Simulation summary

Within r²SCAN, Ti3Ir2CuGaAl2 (Amm2, orthorhombic) is found to have a μ_0M_s of 0.007 T and a P(E_F) of -26 %.
Within r2SCAN+U, NaCoAsO4 (R-3, rhombohedral) is found to have a μ_0M_s of 0.36 T.
Within r²SCAN, Cs6Au2O (P21/c, monoclinic) is found to have a μ_0M_s of 0.019 T and a P(E_F) of -21 %.
VZn6 (Fm-3m, cubic) was studied in r²SCAN, where its μ_0M_s equals 0.17 T and its P(E_F) equals -75 %.
Within r²SCAN, ZrMnCoSi2 (I-4m2, tetragonal) is found to have a μ_0M_s of 0.73 T and a P(E_F) of 24 %.
Within r2SCAN+U, Rb4CeAc3O8 (R-3m, rhombohedral) is found to have a μ_0M_s of 0.035 T.
BaNiPdO4 (Imma, orthorhombic) was studied in r2SCAN+U, where its μ_0M_s equals 0.24 T.
Sr2PtBi2 (C2/m, monoclinic) was studied in r2SCAN+rVV10, where its μ_0M_s equals 0.022 T and its P(E_F) equals 26 %.